First-principles data

Li2NiO2 in P-3m1
functional: HSE06 hybrid DFT
largest spin moment on one atom: 1.690 μB

NbZr5C5(100) slab in C2/m, #12, 14.7 Å thick layer
functional: vdW-DF3-opt2
theoretical band gap: 0.0 eV

FeSrB(100) slab in P4/nmm, #129, 5.5 Å thick layer
functional: HSEsol
remark: doubtful
work function: 3.0 eV

ScPtZn in Cmcm, neutral Pt-on-Sc antisite, 36-atom cell, from the pure elements
functional: PET-OMAD-S (machine-learned potential)
formation energy: 1.9 eV

Cu2BaO3 in Cmmm, #65, neutral Cu self-interstitial (Cu_i), relative to the pure elements, supercell of 36 atoms
functional: MACE-MPA-0 (machine-learned potential)
formation energy: 0.8 eV

Au9AgIn2 in P4/mmm
functional: WC
density of states within about 0.4 eV of the Fermi level: 0.312 states/eV per atom

Co5NbTi4(101) slab in P4/mmm, #123, 11.4 Å thick layer
functional: PET-OMat-S (machine-learned potential)
surface energy: 2.2 J/m2

SbSe11Cl6 in Cm, #8, dopants far apart
functional: GW (G0W0@HSE06)
remark: doubtful: the cells may differ in a second way, such as a distortion that only some of them made, so their differences needn't come from the stated change
theoretical widest gap near the Fermi level: 1.211 eV
theoretical gap between filled and empty levels: 1.211 eV

AgPtZr4 in P4/mmm, #123, neutral Zr-on-Ag antisite (ZrAg), cell size N_atoms = 24
functional: r2SCAN+SOC
density of states within about 0.4 eV of the Fermi level: 0.763 states/eV per atom

Zn2AgAu2Sr in P-3m1, #164
functional: r2SCAN meta-GGA
lattice constant a: 4.472 Å
lattice constant c: 7.171 Å

Hg2CdS3(100) slab in Imm2, #44, 4.1 Å thick layer
functional: HSE06 hybrid DFT
theoretical smallest direct gap: 2.332 eV

GaZnNi2Sc4(10-10) slab in R-3m, #166, 3.9 Å thick layer
functional: HSE06 hybrid DFT
theoretical band gap: 0.0 eV

Mn5Si3-type Zr5Si3
functional: HSE06 hybrid DFT
density of states within about 0.4 eV of the Fermi level: 0.338 states/eV per atom

ZnMoO4 in P2/c, P substituting for Zn, 1 in 4
functional: r2SCAN meta-GGA
net spin moment of the cell: 3 μB
largest spin moment on one atom: 1.085 μB

Al2VO5 in Cmcm, (001) surface, 9.6 Å film
functional: r2SCAN meta-GGA
mean distance to the nearest neighbour: 1.787 Å
distance between the film's outermost nuclei: 7.686 Å
shortest distance between two atoms: 1.671 Å

GeSi3C in R-3m, #166
functional: PET-OMat-S (machine-learned potential)
bulk modulus: 88 GPa

NiPd3Se8 in C2/m, #12, 2D sheet, 1-layer
functional: HSE06+D3(BJ)
electron affinity: 4.8 eV

Ag3SiTe4 in I-42m, #121
functional: TM
density of states within about 0.2 eV of the Fermi level: 0.666 states/eV per atom

SnHgS2 in P3m1, As substituting for S (site 1 of 2), 1 in 18
functional: HSE06 hybrid DFT
theoretical widest gap near the Fermi level: 0.858 eV
theoretical gap between filled and empty levels: 0.000 eV

Ta3HfC3 in R3m, #160, Nb replacing Ta (NbTa) (site 3 of 3), sublattice concentration 1/12
functional: HSE06 hybrid DFT
substitution energy: 0.1 eV

SnCa2O4 in Pbam, #55, Mg replacing Ca (MgCa), sublattice concentration 1/8
functional: DD-RSH-CAM
theoretical widest gap near the Fermi level: 5.944 eV
theoretical gap between filled and empty levels: 5.944 eV
experiment: undoped SnCa2O4 (Pbam): band gap 5.05 eV

CuScBaSe3 in P21/m, #11
functional: AM05
hole mass (harmonic mean over directions): 0.645 m_e

Bi3TeS2 in P-3m1, #164, neutral vacancy on the S sublattice (VS) (6-fold site), relative to the pure elements, supercell of 48 atoms
functional: DFT-LDA
remark: doubtful: it includes the strain energy of another functional's geometry
formation energy: 2.3 eV

ZrKF5(100) slab in Immm, #71, 10.4 Å thick layer
functional: HSE06 hybrid DFT
theoretical band gap: 8.0 eV

Rh7Pt in Fm-3m, Ni substituting for Pt, 1 in 4
functional: HSE06 hybrid DFT
density of states within about 0.4 eV of the Fermi level: 0.953 states/eV per atom

MnHf6AsP in P-6, #174
functional: r2SCAN meta-GGA
remark: doubtful: it includes the strain energy of another functional's geometry
energy of mixing from Hf6MnAs2 and Hf6MnP2 in the P-62m structure: -1.248 meV/atom

ScNaGe2O6 pyroxene
functional: HSE06 hybrid DFT
theoretical band gap: 5.7 eV

BiMg5(10-10) slab in R32, #155, 8.0 Å thick layer
functional: HSE06 hybrid DFT
theoretical band gap: 0.0 eV

Co5Ga6 in Immm
functional: DFT-LDA
density of states within about 0.4 eV of the Fermi level: 0.539 states/eV per atom

Zr3GeO8 in I-42m, #121, Re replacing Ge (ReGe), sublattice concentration 1/4
functional: r2SCAN+D3(BJ)
theoretical widest gap near the Fermi level: 2.419 eV
theoretical gap between filled and empty levels: 0.394 eV

AlGa2InS6(001) slab in C2/c, #15, 12.4 Å thick layer
functional: DFT-LDA
electron affinity: 4.9 eV

Ra2LaOsO6 in Fm-3m
functional: r2SCAN meta-GGA
remark: not the ground state
net magnetic moment: 0.3 μB/atom